DFT results

We ran HSE06@PBE on a sheet of SnSSe (P63mc) (1 layer) (remark: doubtful) and found that its electron affinity χ is 5.1 eV. When a substitutional ruthenium impurity at the rhodium site in Rh₂MgO₄ (I4₁/amd) (substitution level 1/8) is calculated with DFT (PBEsol), the net magnetic moment of the simulation cell (spin only) is 0.999 μB and the largest local spin magnetic moment μ_spin is 0.741 μB. When Fe2PtNi (Cmmm) is calculated with DFT (PBE), the unit cell dimension a is 5.202 Å, the cell parameter along the b axis is 7.417 Å and the lattice parameter c is 2.647 Å. We ran DFT (PBEsol) on a (010)-oriented CoFeB surface (Ima2) (7.5 Å thick layer) and found that its avg. NN distance rNN is 2.020 Å, its film thickness (nucleus to nucleus) is 6.476 Å and its closest atom–atom distance is 1.844 Å. When a (0001)-oriented dhcp cobalt surface (13.9 Å thick layer) is calculated with DFT-LDA (remark: doubtful: it includes the strain energy of another functional's geometry), the specific surface energy is 2.7 J/m². Measurements on Co (Fm-3m) find a mean surface energy of 1.95 J/m² (solid at melting point). When the (100) surface of CoNiSi2 (Pmn21) (6.3 Å film) is calculated with DFT (PBE), the near-Fermi-level density of states (DOS, window half-width ≈ 0.2 eV) is 0.523 states/eV per atom. When a sheet of TaSn2S3Se3 (Cm) (1 layer) is calculated with r2SCAN+D3(BJ)+SOC (remark: doubtful), the WF is 5.5 eV. We ran DFT (PBEsol) on a (11-20)-oriented ordered Mg₀.₄Zn₀.₆S₀.₆Se₀.₄ surface (R3m) (5.9 Å thick layer) and found that its electron affinity χ is 3.4 eV. We ran MACE-MPA-0 (machine-learned potential) on In2GaAl4PAs6 (Cm) and found that its B0 is 71 GPa. We ran DFT (PBE) on the (010) surface of monoclinic HfO2 (P21/c) (7.8 Å film) and found that its valence band maximum below the vacuum level is 3.8 eV. When Ta2Nb3CN4 (P3m1) is calculated with DFT (PBE), the near-Fermi-level density of states (DOS, window half-width ≈ 0.4 eV) is 0.291 states/eV per atom. When neutral carbon in an interstitial position in ordered Zr₀.₅Ti₀.₅H (Pmmm) (32 atoms/cell) is calculated with DFT (PBEsol), the near-Fermi-level density of states (DOS, window half-width ≈ 0.4 eV) is 0.526 states/eV per atom.